Simulation summary

Task: estimate the PBE0 result for Sn4Se5S3 [P1] (remark: doubtful: it includes the strain energy of another functional's geometry).
Answer: enthalpy of mixing ΔH_mix from the I-42d end members SnS2 and SnSe2 1.494 meV per atom